First-principles data

BaRhPdSb2, (100) film, about 9 Å thick (on the ordered crystal's own axes), with Ni for the outermost Rh by DFT-r2SCAN => work function 3.82 eV
Ti$_{4}$Mo$_{3}$, (10$\bar{1}$1)-oriented slab, slab thickness ca. 11 Å, Miller indices {433} in the underlying cubic lattice, Nb substitution at the outermost Ti positions by DFT (LDA) => work function 3.26 eV
MgNi$_{2}$In$_{4}$ in R$\bar{3}$m, #166, (11$\bar{2}$0) face, film thickness 10.7 Å by DFT-PBEsol => work function 4.23 eV
CaCuAl in Pnma, #62, (100) face, film thickness 3.5 Å by DFT-PBEsol => work function 3.14 eV
Nb$_{2}$CrMn in Fm$\bar{3}$m, #225, (110) face, film thickness 4.3 Å by DFT (LDA) => work function 4.64 eV
FeCo4 in R-3m, (0001) surface, 4.0 Å film by PBEsol+SOC => work function 4.66 eV
SrAu$_{2}$Ga$_{2}$Sn, (11$\bar{2}$0)-oriented slab, ca. 9 Å thick by OFR2 => work function 3.75 eV
Y$_{3}$Se$_{2}$ in R$\bar{3}$c, #167, (10$\bar{1}$1) face, film thickness 11.3 Å by DFT-PBEsol => work function 3.14 eV
Sc$_{3}$Mo$_{4}$ in I4/mmm, #139, (101) face, film thickness 9.4 Å by HISS => work function 3.45 eV
La$_{2}$BiTe in I4$_{1}$/amd, #141, (110) face, film thickness 9.2 Å by HISS => work function 3.09 eV
Rh$_{4}$Al in I4/m, #87, (110) face, film thickness 16.9 Å by HISS => work function 4.60 eV
K$_{2}$CuO$_{2}$, (110)-oriented slab, about 11 Å thick, orientation given in the ordered crystal's axes, with nickel in place of the outermost copper by DFT (LDA) (remark: doubtful: the run may have ended in a false, metastable or unconverged electronic or spin state) => work function 3.82 eV